First-principles data

Q: What does ωB97X-D3(BJ) give for gaseous SiMeCl2⁻ (singlet, anion of: dichloro(methyl)silicon)?
A: The ZPE is 1.064 eV, the lowest harmonic frequency is 150 cm⁻¹ and the maximum harmonic wavenumber ν̃_max is 3126 cm⁻¹.

Q: What does RPBE//rev-vdW-DF2 give for the reaction MoH2Cp2* → MoHCp2* + H* on Mo(110) precovered with 1.7 (Cp) per nm² (slab area 1.75 × 10⁻¹⁴ cm² per cell)?
A: The energy barrier for the surface reaction from the adsorbed initial state is 0.27 eV and the E_a,app (from the gas-phase reactant) is -1.04 eV.